| Crystal | Space group | System | Functional | Minimum Br-Si distance [Å] | Minimum Br-Ti distance [Å] | Br offset from the closest perfect-lattice Si position (a vacancy) [Å] |
|---|---|---|---|---|---|---|
| pentatitanium trisilicide | No. 193 | interstitial Br (Br_i) diffusion, highest-lying saddle configuration for diffusion in 3D, bromine neighboured by 2 Si and 6 Ti, host silicon dislodged from lattice sites | r2SCAN | 2.32 | 2.35 | 1.05 |